{"compound": "YOBr", "space_group": "P4/nmm", "method": "r²SCAN", "magnetization M [Bohr magnetons per atom]": 0.0}
{"compound": "Si2Te3", "space_group": "C2/m", "method": "HSE", "magnetization M [Bohr magnetons per atom]": 0.0}
{"compound": "PtCoO3", "space_group": "R-3", "method": "r²SCAN+U", "magnetization M [Bohr magnetons per atom]": 0.0}
{"compound": "LaSr3O4", "space_group": "Pm-3m", "method": "r²SCAN", "magnetization M [Bohr magnetons per atom]": 0.0}
{"compound": "CdTeSe", "space_group": "P213", "method": "r²SCAN", "magnetization M [Bohr magnetons per atom]": 0.0}
{"compound": "NpWO6", "space_group": "Pc", "method": "r²SCAN+U", "magnetization M [Bohr magnetons per atom]": 0.0}
{"compound": "Zn3BeSi2O8", "space_group": "R3", "method": "r²SCAN", "magnetization M [Bohr magnetons per atom]": 0.0}
{"compound": "GdNdO3", "space_group": "Pna21", "method": "r²SCAN", "remark": "4f moments left out", "magnetization M [Bohr magnetons per atom]": 0.0}